## In3AlAs4 (space group #215), Mo at the Al position, atomically ordered alloy
r2SCAN+rVV10 results
d_NN(Mo–As) at q = +1: 2.48 Å
magnitude of the Mo displacement from its lattice site for defect charge +1: 0.01 Å